Computed values

Hf3Ru2Ir intermetallic (space group P4/mmm), neutral Ru_Ir, calculated in a cell of 24 atoms by BLYP => electronic DOS in a window of about ±0.4 eV centered on the Fermi energy 0.556 states/eV per atom
Ba2Sr7 intermetallic (space group P-31m), neutral V_Sr (next to 6 Ba and 6 Sr), calculated in a cell of 27 atoms by PBEsol (remark: doubtful: the moment doesn't fit the electron count, so bands are partly filled on this k-mesh) => total spin moment per cell 5.151 μ_B, largest single-site spin moment (m_max) 0.184 μ_B
2H-ScCuO2 (space group P63/mmc), Re substituting for Sc, 25% Re by LDA+U => total spin moment per cell 0.026 μ_B, largest single-site spin moment (m_max) 0.021 μ_B
HfZr2Zn3 intermetallic (space group P4/mmm), (110)-oriented surface, 4.6 Å thick layer by AM05 (remark: doubtful: the cell's symmetry or starting geometry may have kept it from a lower structure) => electronic DOS in a window of about ±0.2 eV centered on the Fermi energy 1.482 states/eV per atom